- tetragonal Pb₂FeTi₄ (I4/mcm): DFT-PBE a-axis lattice constant 10.59 Å, unit-cell edge length c 4.946 Å
- tetragonal LiNaB₂O₄ (I-4), P = 3 GPa: DFT-PBE a-axis lattice constant 4.453 Å, unit-cell edge length c 19.28 Å, crystal density 3.011 g/cm3, nearest-neighbor distance averaged over all atoms 1.648 Å, minimum first-shell distance around Na 2.168 Å, longest Na–neighbour distance in the first coordination sphere 2.192 Å